## short-circuited TiN(111)/HfO₂(001)/TiN(111) capacitor with a polar Pca2_1 film and Ti-terminated electrodes, 10 cation planes thick, rock-salt TiN strained to fit the film, abrupt single-domain model, polarization counted from cubic fluorite
r2SCAN+rVV10 results
remark: not checked against measurements
out-of-plane zero-field polarization of the structure in the film's middle (counted from cubic fluorite): 55.3 μC/cm²
electric displacement field in the film's middle: 55.4 μC/cm²
out-of-plane strain in the film's middle (relative to the bulk at the same in-plane lattice): -0.1 %
mean out-of-plane polar cation-anion offset in the bulk: 0.29 Å

## a shorted capacitor of polar (Pca21) HfO2 (001) between W(110) electrodes, 8 cation planes thick, bcc W strained to fit the film, abrupt single-domain model, polarization counted from cubic fluorite, with 1/2 N added for each outermost cation at its top interface, polarized toward the top interface
r2SCAN+rVV10 results
remark: not checked against measurements
out-of-plane zero-field polarization of the structure in the film's middle (counted from cubic fluorite): 55.7 μC/cm²
electric displacement field in the film's middle: 56.2 μC/cm²
out-of-plane strain in the film's middle (relative to the bulk at the same in-plane lattice): -0.1 %
mean out-of-plane polar cation-anion offset in the bulk: 0.29 Å

## wurtzite Al₀.₆₇Sc₀.₃₃N(0001) film sandwiched between Ti-terminated TiN(111) electrodes under short-circuit conditions, 8 cation planes thick, ordered alloy with zigzag chains of the rarer cation, rock-salt TiN strained to fit the film, abrupt single-domain model, with Mo in place of the metal of the electrode's first plane at its top interface, polarized toward the top interface
r2SCAN+rVV10 results
remark: not checked against measurements; the electrode is strained by up to 5.6%
out-of-plane zero-field polarization of the structure in the film's middle (counted from the layered hexagonal structure): 111.9 μC/cm²
electric displacement field in the film's middle: 114.8 μC/cm²
out-of-plane strain in the film's middle (relative to the bulk at the same in-plane lattice): 0.7 %

## short-circuited Mo(110)/wurtzite Al₀.₆₇Sc₀.₃₃N(0001)/Mo(110) capacitor, 8 cation planes thick, ordered alloy with zigzag chains of the rarer cation, bcc Mo strained to fit the film, single domain, with Si in place of all the outermost cations at its top interface, polarized away from the top interface
r2SCAN+rVV10 results
remark: not checked against measurements; an interface reacted
out-of-plane zero-field polarization of the structure in the film's middle (counted from the layered hexagonal structure): 108.5 μC/cm²
electric displacement field in the film's middle: 110.0 μC/cm²
out-of-plane strain in the film's middle (relative to the bulk at the same in-plane lattice): 0.5 %

## short-circuited Ru(0001)/wurtzite Zn₀.₆₇Mg₀.₃₃O(0001)/Ru(0001) capacitor, 8 cation planes thick, ordered alloy with zigzag chains of the rarer cation, hcp Ru strained to fit the film, abrupt single-domain model
r2SCAN+rVV10 results
remark: not checked against measurements; a band edge is near the Fermi level in r2SCAN+rVV10, so carriers may spill into the film
out-of-plane zero-field polarization of the structure in the film's middle (counted from the layered hexagonal structure): 85.4 μC/cm²
electric displacement field in the film's middle: 87.5 μC/cm²

## shorted FeCAP made of (001)-oriented Pca21 ZrO₂ and W(110) electrodes, 8 cation planes thick, bcc W strained to fit the film, abrupt single-domain model, polarization counted from cubic fluorite, with 1/2 O added for each outermost cation at its top interface, polarized toward the top interface
r2SCAN+rVV10 results
remark: not checked against measurements
out-of-plane zero-field polarization of the structure in the film's middle (counted from cubic fluorite): 50.7 μC/cm²
electric displacement field in the film's middle: 49.9 μC/cm²
out-of-plane strain in the film's middle (relative to the bulk at the same in-plane lattice): 0.0 %
mean out-of-plane polar cation-anion offset in the bulk: 0.29 Å

## wurtzite ZnO(0001) film sandwiched between C-terminated TiC(111) electrodes under short-circuit conditions, 8 cation planes thick, rock-salt TiC strained to fit the film, abrupt single-domain model
r2SCAN+rVV10 results
remark: not checked against measurements; the electrode is strained by up to 5.7%; an electrode reconstructed; a band edge is near the Fermi level in r2SCAN+rVV10, so carriers may spill into the film
out-of-plane zero-field polarization of the structure in the film's middle (counted from the layered hexagonal structure): 87.4 μC/cm²

## wurtzite Al₀.₈₆B₀.₁₄N(0001) film sandwiched between N-terminated TaN(111) electrodes under short-circuit conditions, 8 cation planes thick, ordered alloy with zigzag chains of the rarer cation, rock-salt TaN strained to fit the film, single domain
r2SCAN+rVV10 results
remark: not checked against measurements; an electrode reconstructed; an interface reacted
out-of-plane zero-field polarization of the structure in the film's middle (counted from the layered hexagonal structure): 140.6 μC/cm²
electric displacement field in the film's middle: 142.4 μC/cm²
out-of-plane strain in the film's middle (relative to the bulk at the same in-plane lattice): 0.2 %

## (0001)-oriented WZ GaN between two shorted SrRuO₃(001) electrodes terminated by RuO₂ planes, 8 cation planes thick, cubic perovskite SrRuO3 strained to fit the film, single domain
r2SCAN+rVV10 results
remark: not checked against measurements; an electrode reconstructed; an interface reacted
out-of-plane zero-field polarization of the structure in the film's middle (counted from the layered hexagonal structure): 130.6 μC/cm²
electric displacement field in the film's middle: 127.0 μC/cm²
out-of-plane strain in the film's middle (relative to the bulk at the same in-plane lattice): -0.2 %